DFT results

Al3As2Sb (P3m1), -1% biaxial strain in the (0001) plane; DFT (PBEsol); lowest optical phonon at the zone centre (negative if imaginary) 34.69 cm⁻¹
orthorhombic Hf4W3 (Imm2, No. 44); PET-OMat-S (machine-learned potential); lowest optical phonon at the zone centre (negative if imaginary) -63.45 cm⁻¹
tetragonal ordered In0.5Sc0.5N (P-4m2, No. 115), -0.5% biaxial strain in the (001) plane; DFT (PBEsol); lowest optical phonon at the zone centre (negative if imaginary) 157.9 cm⁻¹; mean electronic relative permittivity 6.874
rhombohedral Ga2S3 (gallium sesquisulfide) (R-3c, No. 167); DFT (PBE); lowest optical phonon at the zone centre (negative if imaginary) 67.35 cm⁻¹
Sr2TiSnO6 (I4/m), +1.6% uniaxial strain along [100]; DFT (PBEsol); lowest optical phonon at the zone centre (negative if imaginary) -69.56 cm⁻¹
tetragonal Cs2Rb2Cl3Br (P4mm, No. 99), +1.6% biaxial strain in the (100) plane, other dimensions held; DFT (PBE); lowest optical phonon at the zone centre (negative if imaginary) 21.37 cm⁻¹; mean electronic relative permittivity 2.673
tetragonal MgZn2O3 (I-4m2, No. 119), -2.4% biaxial strain in the (001) plane; vdW-DF-C09; lowest optical phonon at the zone centre (negative if imaginary) 119.2 cm⁻¹
LaB6 (Pm-3m), on the lattice of CaB6; DFT (PBEsol); lowest optical phonon at the zone centre (negative if imaginary) 187.2 cm⁻¹